Calculated properties

Task: estimate the LAK ΔSCF on r2SCAN geometries result for a Zn atom (neighbours O at 1.97, 1.98 and 1.99 Å; H at 1.63 Å; nearest metal Zn at 2.85 Å; 1.63 Å from the defect) at an O vacancy holding one H (charge -1; as H on metal; the missing O was bonded to 5 Zn; nearest metals Zn at 1.8 Å, Zn at 1.9 Å, Zn at 2.1 Å, Zn at 2.2 Å and Zn at 2.3 Å) in amorphous In-Zn oxide (In:Zn = 1:2) (remark: not checked against measurements; a learned potential made the glass; it may ionize in a larger cell; metals trap two of the electrons, and in HSE06 such forms are almost never as stable as charge +1; without the cell's charged background, about 0.2 eV higher per unit of positive charge).
Answer: Zn 2p BE shift vs. mean Zn BE of the defect-free film 0.06 eV

Q: What does r2SCAN give for an In atom (neighbours O at 2.06, 2.07, 2.09 and 2.09 Å; nearest metal In at 3.40 Å; 3.56 Å from the defect) at an O vacancy holding one H (charge 0; as H on metal; the missing O was bonded to 2 In, 1 Ga and 1 Zn; nearest metals In at 2.1 Å, Zn at 2.2 Å, In at 2.3 Å, Ga at 3.2 Å and Ga at 3.4 Å) in a-InGaZnO₄ (cooling rate 270 K/ps) (remark: a learned potential made the glass; it may ionize in a larger cell; this form is never the stable one in HSE06)?
A: The s-orbital spin population in the atom's PAW sphere is 0.003 electrons, the spin-up minus spin-down p occupancy of the atom's PAW sphere is 0.000 electrons and the net spin of d character in the atom's projector augmented-wave sphere is 0.000 electrons.

Q: What does r2SCAN give for interstitial chlorine diffusion in tetragonal Si₂W in No. 139 (at the highest saddle for diffusion in three dimensions, Cl next to 4 Si and 1 W, host Si displaced off the lattice sites) (remark: rough, from a coarse k-mesh)?
A: The relaxation volume is 27.0 Å³.

Task: estimate the r2SCAN on r2SCAN+rVV10 geometries result for a surface O atom (bonded to H and 2 Hf, and to Hf of the adsorbate; donating an H bond to O; 0.5 Å below the adsorbate-free surface's top heavy atom) beside intact adsorbed HfCl4 on hydroxylated m-HfO₂(001) slab with 7.6 bridge-bonded OH per nm² of surface (coverage 0.95 per nm²) (remark: partly dissociated, with a bond stretched by over 18%).
Answer: Q_Bader of O (ground state) -1.34 e and final-state Bader charge of O, including the core-hole charge -1.06 e

Task: estimate the ωB97M-V/SMD//B3LYP-D4 result for the aqueous cleavage of the In-As bond of In(OH)2(H2O)-AsH2 (a cluster model of InAs) by acid hydrolysis with H3O⁺ (4 further explicit waters, etchant at 1 mol/L, hydrolysis) (remark: this method missed its lab check; includes the metal's uptake of water; the metal may hold too few waters).
Answer: free energy of the pre-reaction complex with respect to the isolated reactants at 25 °C -48.1 kJ mol⁻¹, free energy of the first TS referenced to the isolated reactants, 3 H transferred, T = 25 °C 47.6 kJ mol⁻¹, G(intermediate) − G(separated reactants) at 25 °C (bond intact, no new metal-bound group other than water) -9.5 kJ mol⁻¹, Gibbs free energy of TS2 (In–As bond cleavage) relative to the separated reactants at 25 °C 10.6 kJ mol⁻¹ and ΔG(separated reactants → product complex) at 25 °C -12.1 kJ mol⁻¹

Task: estimate the r2SCAN+rVV10 result for the etch step (*Ge)(*GeH)2GeH + N2O(g) → (*Ge)(*GeH)GeH-O-*GeH + N2(g) (N2O inserting O into the Ge-Ge chain bond) on Ge(110), with one H on each top Ge atom (1.36 nm² cell) (remark: its k-points omit Γ, so the gap may be too wide).
Answer: slab HOMO energy vs. vacuum before the reaction step -4.97 eV, E_LUMO − E_vac of the slab before reaction -2.84 eV, vacuum-referenced energy of the slab's highest occupied state after reaction and desorption of any volatile product -5.14 eV and bottom of the slab's unoccupied states relative to vacuum at the end of the step, with any evolved gas removed -3.04 eV

Q: What does RPBE on r2SCAN+rVV10 geometries give for a single In atom on free-standing 1L 1H-MoS₂ with one S vacancy in the upper face at ε = +6% (biaxial tension) (remark: the same calculation in r2SCAN+rVV10 missed its lab check)?
A: The E_bind at the most favourable binding site, free-atom reference, positive when bound is 2.31 eV, the ETS − E_free atom for penetration through the sheet is 1.25 eV, the relative energy of the deepest site (zero: adatom on pristine sheet) is -0.79 eV and the ΔETS for passing through the sheet (ref. adatom on pristine sheet) is 2.77 eV.

Task: estimate the HSE06-D3(BJ)//r2SCAN+rVV10 result for the reaction Co* + 2 Cl* + 2 HNMe2(g) → Co(NMe2)2(g) + 2 HCl(g) at the added Co atom (originally bonded to 4 Cl) on CoCl2(10-14) with one added CoCl2 unit (1.49 nm² cell) (remark: r2SCAN+rVV10 missed its lab check on which materials etch).
Answer: overall ΔE per removed atom 3.79 eV

Task: estimate the r2SCAN result for Ti diffusion along the (21-31) twin boundary in hcp Ru (remark: this method missed its lab check).
Answer: segregation energy from the energetically most favorable site in bulk ruthenium (negative if exothermic) -0.50 eV

Q: What does DD-PBE0 on HSE06 geometries give for Ga on Ti's site next to interstitial H in rutile TiO2 in P42/mnm (charge -1, spin 1/2, about C1 symmetry, nucleus: Ti with 6 O at 1.95 to 2.04 Å, with the most spin) (remark: hardly checked against measurements for such a metal; much of the isotropic part may be the PAW potential's error; the orbital term is left out, and may be large)?
A: The isotropic HFCC of titanium-47 is 21.7 MHz.

Q: What does transition-state theory on rev-vdW-DF2//r2SCAN+rVV10 give for the reaction Zn(C2H5)2(g) + H* → ZnC2H5* + C2H6(g) (exchange with a surface group; the molecule's C atom bonds to the surface group's H atom, and the rest of the molecule stays on the surface) at a surface P atom on In₀.₅Ga₀.₅P(001)-(2×2):H (one H on each dimer, 1.28 nm² cell) (remark: not checked against measurements; one random arrangement of the alloy)?
A: The log10 reaction rate (s⁻¹ per free site, from the gas, 1 Torr, 400 °C) is 0.3, the log10 reaction rate (s⁻¹ per free site, from the gas, 1 Torr, 550 °C) is 0.6, the log10 reaction rate (s⁻¹ per free site, from the gas, 1 Torr, 700 °C) is 0.8, the log10(kf/s⁻¹) at 400 °C starting from the adsorbed pre-reaction complex is 7.5, the log10(kf/s⁻¹) at 550 °C starting from the adsorbed pre-reaction complex is 8.4 and the log10(kf/s⁻¹) at 700 °C starting from the adsorbed pre-reaction complex is 9.1.

Q: What does BEEF-vdW on rev-vdW-DF2 geometries give for an ordered monolayer of the phosphonic acid C11H26NO3P (R-PO(OH)2 → RPO3H* + H*, R = 11-aminoundecyl, H* on a surface anion) on clean wurtzite ZnO(101̄0) slab (3.98 molecules per nm², 2 per cell) (remark: not checked against measurements; a proton has passed between the heads, so the equation gives their average form)?
A: The reaction energy per molecule relative to the uncoated surface and gas-phase molecules (negative = favorable) is -3.27 eV.

Q: What does RPBE//rev-vdW-DF2 give for the reaction Ti(N(CH3)2)3Cp(g) + 4 SiH3Cl(g) → TiSi2(s) + CpH(g) + 3 CH3NCH2(g) + 2 SiCl2(g) + 7 H2(g) (remark: this method missed its lab check, putting depositions too far uphill)?
A: The electronic energy of reaction is 5.63 eV, the ΔG at 200 °C with each gas at 1 bar is -0.22 eV, the ΔG at 300 °C with each gas at 1 bar is -1.28 eV and the ΔG at 400 °C with each gas at 1 bar is -2.34 eV.

Q: What does r2SCAN give for an O atom (bonded to 2 In and 1 Ga; 3.39 Å from the defect) at an O vacancy holding one H (charge +1; as H on metal; the missing O was bonded to 1 In and 2 Ga; nearest metals Ga at 1.8 Å, In at 2.2 Å, Ga at 2.5 Å, Ga at 3.4 Å and Ga at 3.8 Å) in amorphous InGaZnO_x (In/Ga/Zn molar ratio 2/3/1) (remark: not checked against measurements; a learned potential made the glass; without the cell's charged background, about 0.2 eV higher per unit of positive charge; with the core hole its sign may differ)?
A: The initial-state O 1s core-level binding energy shift relative to the O average in the defect-free film is 0.14 eV and the O 1s binding energy shift without final-state effects, relative to the same atom in the absence of the defect is -0.16 eV.

Q: What does B3LYP-D4/C-PCM with no outer waters give for [Cr(C₃H₃O₄)(H₂O)₄]2+ (solvent: water) (octahedral, quartet, ligand bound by 2 carboxyl O, protonated at carboxyl O; ligand, in any protonation state: malonate)?
A: The d(O–H) of the most positively charged hydrogen is 0.974 Å, the ZPE correction is 443.6 kJ mol⁻¹ and the coordination number of the Cr center is 6.

Task: estimate the r2SCAN+rVV10 result for Pca2₁ Hf₀.₅Zr₀.₅O₂ with 6.25% Sn on the cation sites ((001) film at -2% biaxial strain, one quasi-random Hf15Zr15Sn2O64 cell, uniform polarization reversal with the polar and spacer layers swapping roles) (remark: not checked against measurements).
Answer: polarization reversal barrier 67.2 meV per formula unit, relative energy of the reversed state (initial state = 0, dopants not redistributed) 0.1 meV per formula unit and Ps = ΔP/2 along the c axis 59.4 μC/cm2

Task: estimate the PBEsol result for diffusion of the Ti vacancy along the Σ11 (113)[1-10] symmetric tilt grain boundary in rock-salt TiN (remark: not checked against measurements; not relaxed in its magnetic state).
Answer: migration activation energy Ea,m parallel to [11̄0] 1.23 eV, lowest activation energy for migration along the boundary minus that in the bulk -2.79 eV and migration barrier in the easiest direction minus the bulk's, plus the segregation energy -3.17 eV

Q: What does rev-vdW-DF2 give for an ordered monolayer of the thiol C6HF5S (R-SH → RS* + H*, R = pentafluorophenyl, H* on a surface anion) on clean (101̄0) facet of GaN (4.06 molecules per nm², 2 per cell) (remark: this kind of calculation missed its lab check; such tilts were far too large)?
A: The mean tilt angle θ of the tails relative to the surface normal is 26 degrees.

Task: estimate the r2SCAN result for osmium in an interstitial position (Osᵢ) in hexagonal Si₂Ta in No. 180.
Answer: net Bader charge of osmium -3.12 e, local magnetic moment on Os 0 μB, relaxation volume 23.5 Å³, shortest Os-Si interatomic distance 2.22 Å and shortest Os-Ta interatomic distance 2.73 Å

Task: estimate the PBE0-D3(BJ)//ωB97X-D3(BJ) result for the gas-phase dissociative ionization e⁻ + YCl2(OtBu) → YCl(OtBu) + Cl⁺ + 2 e⁻ (remark: not checked against measurements).
Answer: minimum energy thermochemically required for the reaction at 0 K 18.18 eV

Q: What does PBE0-D3(BJ) on r2SCAN+rVV10 geometries give for the reaction Si-O + H2S → Si-SH + H-O of one molecule with one Si-O bond in hybrid organosilica glass (SiCOH) with CH₂ substituted for one in four bridging oxygens (simulation cell Si₃₂C₁₆O₄₈H₃₂) (at one 1.62 Å bond picked as typical, with the attacked Si bonded to 3 O and 1 C, and the leaving O to 2 Si at an angle of 133° to the bond) (remark: the same calculation in r2SCAN+rVV10 missed its lab check on reaction energies; the glass is a bond-switching model; the attacked bond doesn't fully break)?
A: The E(product) − E(empty glass) − E(free molecule) is 1.68 eV.

Q: What does r2SCAN molecular dynamics give for one impact of a neutral 15 eV Ar atom on bare amorphous Al2O3 (incident along the normal, aimed at a point 0.1 Å from the middle of the widest gap between the top atoms, on a line that passes 0.60 Å from O 1.6 Å below the top and 1.78 Å from Al 1.7 Å below the top, slab at 0 K) (remark: one trajectory, not a mean; a learned potential made the glass)?
A: The kinetic energy of the remaining atoms at the end of the simulation (252 fs) is 4.11 eV, the end-of-run PE gain (after 252 fs) is 4.57 eV and the energy dissipated by the damping representing the surrounding solid by the end of the 252 fs run is 3.99 eV.

Q: What does r2SCAN+rVV10 give for acetylacetone (enol) adsorbed on GaAs(100)-(2×2), ending in As dimers with one H each (coverage 0.78 per nm², intact)?
A: The Bader net charge on the adsorbed molecule or its fragments is -0.05 e and the VL shift upon adsorption is -0.80 eV.

Q: What does ωB97X-D3(BJ) give for the product complex of the gas-phase ligand exchange HfCl4 + GeH4 → HfHCl3 + GeH3Cl (singlet)?
A: The distance between the Hf and Cl atoms whose bond is broken in the reaction is 2.74 Å, the Mayer bond order (MBO) of the Hf–Cl bond cleaved during the reaction is 0.33, the distance between the Ge and H atoms whose bond is broken in the reaction is 2.83 Å, the Mayer bond order (MBO) of the Ge–H bond cleaved during the reaction is 0.03, the distance between the Hf and H atoms that become bonded in the reaction is 1.84 Å and the Mayer bond order of the new Hf–H bond made by the reaction is 0.93.

Task: estimate the r2SCAN+rVV10 result for a surface Y atom (bonded to 5 O, and to S of the adsorbate; 1.4 Å below the adsorbate-free surface's top heavy atom; one of 3 alike) beside reacted EtSH (split into C2H5S (on Y) and H (on O)) on fluorinated bixbyite Y2O3(111), with 3.1 bridging F per nm² (coverage 0.52 per nm²) (remark: other products may be lower).
Answer: minimum bond distance r_min(Y–O) 2.24 Å, maximum bond distance r_max(Y–O) 2.35 Å and interatomic distance of the Y-S bond (substrate to adsorbate) 2.95 Å

Task: estimate the r2SCAN + one-dimensional multiphonon theory with HSE06 coupling result for the hydrogen-hydrogen pair (Hᵢ–Hᵢ) in β-N₄Si₃ (net spin 1 μB at charge -1 and 0 μB at charge -2, in a metastable form at charge -1) (remark: one charge is never the lowest (negative U); the pair isn't bound at some charges; from an extrapolated curve; other routes probably dominate; such values missed their lab check badly, and real capture can be far faster).
Answer: direct multiphonon hole capture cross-section at 300 K, charge state -2 3.7e-18 cm²

Q: What does PBEsol give for the Sr_Al substitution in the Mo(110)/amorphous Al₂O₃/Mo(110) sandwich containing 6.2 extra O per nm² (2.4 Å from the electrode's outer plane at interface 1, at a site bonded to 5 O, 8.9×10¹³ per cm²) (remark: one site in one model)?
A: The number of electrons donated to the metal gate by the defect, Bader partitioning is -0.33 and the strontium Bader charge is 1.47 e.

Task: estimate the r2SCAN result for the nitrogen-hydrogen pair (N_C–Hᵢ) in 3C-CSi in No. 216 (3C polytype, charge 0, C2v symmetry).
Answer: ⟨d(H–Si)⟩ over 2 Si neighbors of the defect H 1.701 Å, ⟨d(N–Si)⟩ over 2 Si neighbors of the defect N 1.855 Å and net μ_spin 0 μB

Task: estimate the ωB97X-D3(BJ) result for the reactant adduct in the vapor-phase ligand-exchange step ZrH₂Cl₂ + SiH₄ → ZrH₃Cl + SiH₃Cl (singlet).
Answer: entropy relative to the separated reactants at 298 K and 1 bar -143.6 J/(mol K), length of the additional Zr-Si bond between the two reactants 2.82 Å, Mayer bond order (MBO) of the additional Zr–Si bond linking the reactants 0.43, length of the additional Zr-H bond between the two reactants 2.24 Å, Mayer bond order (MBO) of the additional Zr–H bond linking the reactants 0.16 and net Hirshfeld charge on the first reactant moiety -0.19 e

Q: What does ωB97X-D3(BJ) give for the gas-phase silylation WH2Cp2 + SiHCl3 → WH(SiCl3)Cp2 + H2?
A: The length of the reacting W–H bond in the first reactant is 1.70 Å, the BO_Mayer(W–H) of the reacting bond in reactant 1 is 0.90, the q(W) (Hirshfeld, reactant 1) is 0.17 e, the R_H–Si (reacting bond in reactant 2) is 1.47 Å and the Mayer bond order (MBO) of the reactive H–Si bond in the second reactant is 0.94.

Q: What does CCSD(T)//ωB97X-D3(BJ) give for the gas-phase ion-pair formation e⁻ + NbCl4(SMe) → NbCl4⁻ + SMe⁺ (rearranged) + e⁻ (remark: not checked against measurements; some of this molecule's thresholds have a large triples correction)?
A: The minimum energy thermochemically required for the reaction at 0 K is 7.46 eV.

Task: estimate the ωB97M-V/SMD//B3LYP-D4 result for the first transition state in the aqueous cleavage of the Ge-F bond of Ge(OH)3-F by HF (3 further explicit waters, etchant at 1 mol/L, associative path; at this point: Ge-F forms and H transfer).
Answer: Ge-F WBO (bond to leaving group) 0.58, intrinsic atomic orbital partial charge on the central germanium atom 1.82 e, partial charge on the leaving fluorine from intrinsic atomic orbital analysis -0.60 e and WBI of the forming Ge–F bond 0.15